DFT results

At the ωB97X-D3(BJ) level, the gas-phase transition state leading from MoCl5 + SiH(OSiH3)3 to MoHCl4 + SiCl(OSiH3)3 (doublet path; second reactant: a molecular model of a hydride; surface modeled: silica) shows a magnitude of the imaginary wavenumber of 120 cm^-1, a r(Mo–Si) for the extra bond linking the two reactants of 3.15 Å, a Mayer bond order of the additional Mo–Si bond between the two reactants of 0.21, a Σq_Hirshfeld (atoms of reactant 1) of 0.05 e and a fragment spin population of reactant 1 of 1.01.
According to ωB97X-D3(BJ), the transition state of the gas-phase insertion BCl3 + SiF2 → BCl2SiClF2 (singlet path) has a magnitude of the imaginary wavenumber of 210 cm^-1 and a Σq_Hirshfeld (atoms of reactant 1) of -0.04 e.
At the ωB97X-D3(BJ) level, the transition state for the gas-phase ligand-exchange reaction SiH(CH3)3 + AlCl3 → SiHCl(CH3)2 + Al(CH3)Cl2 (reaction path with spin multiplicity 1) shows a magnitude of the imaginary wavenumber of 293 cm^-1 and a Σq_Hirshfeld (atoms of reactant 1) of 0.17 e.
According to ωB97X-D3(BJ), the transition state of the gas-phase protolysis Ru(dmpd)2 + HCl → Ru(dmpd)Cl + Hdmpd (singlet path, step 2 of 2; Hdmpd: 2,4-dimethyl-1,3-pentadiene, dmpd: 2,4-dimethylpentadienyl) has a magnitude of the imaginary wavenumber of 156 cm^-1 and a Σq_Hirshfeld (atoms of reactant 1) of 0.52 e.